Calculated properties

When Al$_2$IrNiCo$_2$Mn$_2$ (space group #115) is calculated with r2SCAN, the Re(ε) at 633 nm is 12 and the Im(ε) at 633 nm is 19.
When Zr$_6$TaIn$_5$ intermetallic (space group #65) is calculated with r2SCAN, the Zr-4d N(E$_F$) per eV per Zr atom is 0.86, the Ta-5d N(E$_F$) per eV per Ta atom is 0.70, the In-5s N(E$_F$) per eV per In atom is 0.021 and the In-5p N(E$_F$) per eV per In atom is 0.21.
We ran r2SCAN on CuCs$_2$Cl$_2$F$_4$ (space group #139) and found that its Cs 5p PDOS per atom integrated over occupied states is 6.0, its VBM-referenced center of mass of the occupied Cs 5p partial DOS is -6.25 eV, its Cu 3d PDOS per atom integrated over occupied states is 9.0, its VBM-referenced center of mass of the occupied Cu 3d partial DOS is -2.31 eV, its Cl 3p PDOS per atom integrated over occupied states is 4.9 and its VBM-referenced center of mass of the occupied Cl 3p partial DOS is -3.31 eV.
We ran r2SCAN+U+rVV10 on FeCO$_7$S (space group #2) and found that its energy above hull (E$_{hull}$) is 127 meV/atom and its density ρ is 2.85 g/cc.
We ran r2SCAN on LaZn$_{11}$Ga intermetallic (space group #12) and found that its distance between nearest zinc atoms is 2.52 angstrom, its shortest Zn–Ga bond length is 2.61 angstrom and its shortest La–Zn bond length is 3.19 angstrom.
When nickel iridium sulfide (Ni$_2$IrS$_4$) (space group #74) is calculated with HSE06, the magnitude of the largest Ni magnetic moment within atomic spheres is 1.34 μB, the magnitude of the largest Ir magnetic moment within atomic spheres is 0.17 μB and the magnitude of the largest S magnetic moment within atomic spheres is 0.12 μB.
When NaRbTeF$_6$ (space group #149) is calculated with r2SCAN shifted to the HSE06 gap, the refractive index at 589 nm (E ⊥ c) is 1.54 and the n$_c$(589 nm) is 1.53.
We ran r2SCAN+rVV10 on PbSe (space group Cmcm) and found that its average volume of lead atoms by Bader partitioning is 25.6 Å^3 and its average volume of selenium atoms by Bader partitioning is 31.2 Å^3.
When Y$_2$Sr$_2$Si$_2$O (space group #139) is calculated with r2SCAN, the wavelength of the dip in R(λ) is 590 nm and the reflectance R(λ$_{dip}$) is 33 %.
We ran r2SCAN on MgNb3Fe8 (space group R3m) and found that its cell volume per atom is 14 Å3/atom.
We ran r2SCAN on Ag2GaGeS4 (space group I-4) and found that its ρλ along the worst axis is 138 ×10⁻¹⁶ Ω m² and its spin polarization P of the electric current is -50 %.
We ran r2SCAN on ordered RhSb$_{0.5}$As$_{0.5}$ (space group #26) and found that its average volume of rhodium atoms by Bader partitioning is 16.7 Å^3, its average volume of antimony atoms by Bader partitioning is 19.0 Å^3 and its average volume of arsenic atoms by Bader partitioning is 16.9 Å^3.
When thallium nickel palladium fluoride (TlNiPdF$_5$) (space group #74) is calculated with r2SCAN+U, the energy separation to the next valence band of the same spin is 1.10 eV.
We ran r2SCAN on manganese cobalt carbide (MnCo$_3$C) (space group #221) and found that its ΔH$_f$ is 0.0 eV atom⁻¹.
When Sr4Ag2Au5 (space group P2/m) is calculated with r2SCAN, the Drude plasma energy ħΩ_p is 3.90 eV, the root mean square (RMS) electron velocity on the Fermi surface is 6.96 ×10⁵ m/s, the product of resistivity and mean free path is 24.3 ×10⁻¹⁶ Ω m², the minimum plasma energy ħω_p is 3.57 eV, the Drude plasma energy (maximum over directions) is 4.37 eV and the ρλ product along the best axis is 20.0 ×10⁻¹⁶ Ω m².
We ran r2SCAN on NiPdAl intermetallic (space group #129) and found that its Re(ε) at 633 nm is -2.0 and its Im(ε) at 633 nm is 19.
We ran r2SCAN on HfRu$_4$Al$_3$ intermetallic (space group #47) (remark: metallic, and in good metals electrons carry most of the heat) and found that its Pugh's ratio B/G is 2.02, its longitudinal wave velocity is 6.07 km/s, its shear sound velocity is 3.31 km/s, its Debye velocity is 3.69 km/s, its Θ$_D$ is 454 K and its theoretical minimum κ$_L$ is 1.2 W/m·K.
We ran r2SCAN on TiIrCuGa intermetallic (space group #216) and found that its interband imaginary permittivity ε″ at 0.5 eV is 25, its interband imaginary permittivity ε″ at 0.75 eV is 11, its interband imaginary permittivity ε″ at 1 eV is 8.8, its interband imaginary permittivity ε″ at 1.25 eV is 6.8, its interband imaginary permittivity ε″ at 1.5 eV is 12 and its interband imaginary permittivity ε″ at 2 eV is 26.
When Ti$_4$Cu$_3$Ga$_2$ intermetallic (space group #12) is calculated with r2SCAN, the ΔH$_f$ is -0.3 eV atom⁻¹.
We ran r2SCAN+rVV10 on cesium bismuth plutonium sulfide (Cs$_3$Bi$_2$PuS$_6$) (space group #12) and found that its ΔH$_f$ is -1.3 eV atom⁻¹.
We ran r2SCAN+rVV10 shifted to the HSE06 gap on Bi$_2$TeSI$_2$ (space group #6) and found that its computed E$_{onset}$ − E$_g$ is 0.31 eV, its direct absorption edge (α = 10 μm⁻¹) is 2.58 eV, its α$_{direct}$ at λ = 589 nm is 0.00 per μm and its η$_{max}$ of an ideal 0.5 μm thick solar cell (direct transitions only) is 15.8 %.
We ran r2SCAN on Cu$_4$AuZn$_5$ intermetallic (space group #123) and found that its shortest Cu–Zn bond length is 2.53 angstrom and its shortest Au–Zn bond length is 2.73 angstrom.
We ran r2SCAN+rVV10 shifted to the HSE06 gap on strontium indium arsenide (Sr$_3$In$_2$As$_4$) (space group #58) and found that its n$_∞$ is 3.14, its ε$_∞$ is 9.83, its optical constant n at 589 nm is 3.58, its optical anisotropy Δn in the long-wavelength limit is 0.123, its birefringence at a wavelength of 589 nm is 0.474 and its direct absorption edge (α = 1 μm⁻¹) is 0.90 eV.
We ran r2SCAN on lanthanum zinc aluminum germanide (La$_3$ZnAl$_3$Ge$_2$) (space group #189) and found that its main component V$_{zz}$ of the EFG tensor at La is 7.72 ×10²¹ V/m², its EFG asymmetry parameter η at the La site is 0.06, its unsigned quadrupole coupling constant (QCC) of La is 38.4 MHz, its highest zero-field quadrupole resonance frequency of the La nuclei is 8.23 MHz, its main component V$_{zz}$ of the EFG tensor at Zn is -1.67 ×10²¹ V/m² and its EFG asymmetry parameter η at the Zn site is 0.00.
We ran r2SCAN on Bi2O2(SO4) (space group C2/c) and found that its mean atoms-in-molecules (AIM) charge on Bi is 2.05 e, its mean atoms-in-molecules (AIM) charge on S is 4.08 e and its mean atoms-in-molecules (AIM) charge on O is -1.36 e.
We ran r2SCAN on La$_2$H$_2$TeSe (space group #164) and found that its main component V$_{zz}$ of the EFG tensor at La is 7.45 ×10²¹ V/m², its EFG asymmetry parameter η at the La site is 0.00, its unsigned quadrupole coupling constant (QCC) of La is 37.1 MHz, its highest zero-field quadrupole resonance frequency of the La nuclei is 7.95 MHz, its main component V$_{zz}$ of the EFG tensor at H is -0.34 ×10²¹ V/m² and its EFG asymmetry parameter η at the H site is 0.00.
We ran r2SCAN on barium ytterbium tantalum oxide (Ba$_3$YbTa$_2$O$_9$) (space group #164) and found that its interband imaginary permittivity ε″ at 0.5 eV is 8.7, its interband imaginary permittivity ε″ at 0.75 eV is 4.5, its interband imaginary permittivity ε″ at 1 eV is 3.2, its interband imaginary permittivity ε″ at 1.25 eV is 1.8, its interband imaginary permittivity ε″ at 1.5 eV is 1.2 and its interband imaginary permittivity ε″ at 2 eV is 2.0.
We ran r2SCAN on Y3Ir2Sn4 (space group C2/m) and found that its interband imaginary permittivity ε″ at 0.5 eV is 42, its interband imaginary permittivity ε″ at 0.75 eV is 33, its interband imaginary permittivity ε″ at 1 eV is 26, its interband imaginary permittivity ε″ at 1.25 eV is 21, its interband imaginary permittivity ε″ at 1.5 eV is 19 and its interband imaginary permittivity ε″ at 2 eV is 19.
We ran r2SCAN on YbMgTl$_2$ intermetallic (space group #225) and found that its mean atoms-in-molecules (AIM) charge on Yb is 1.28 e, its mean atoms-in-molecules (AIM) charge on Mg is 1.42 e and its mean atoms-in-molecules (AIM) charge on Tl is -1.35 e.
We ran r2SCAN on cesium calcium zirconium fluoride (CsCaZrF$_7$) (space group #63) and found that its average electron effective mass is 8.20 m0.
When Sc3CoCu2 (space group P4/mmm) is calculated with r2SCAN, the ΔH$_f$ is -0.3 eV atom⁻¹.
When rubidium manganese scandium sulfide (Rb$_3$MnSc$_2$S$_6$) (space group #12) is calculated with r2SCAN, the cell volume per atom is 24 Å3/atom.